When Ni8LiCu3 (P-3m1, #164) is calculated with PET-OMat-S (machine-learned potential), the volume is 11.0 Å^3/atom.

When ordered Cs0.5K0.5AgTe (P-3m1, #164) is calculated with PET-OMAD-S (machine-learned potential), the volume is 33.4 Å^3/atom.

When SrCu2Al3 (P6/mmm) is calculated with optB88-vdW, the volume is 18.4 Å^3/atom.

When ScSI (R-3m, #166) is calculated with rev-vdW-DF2, the volume is 27.3 Å^3/atom.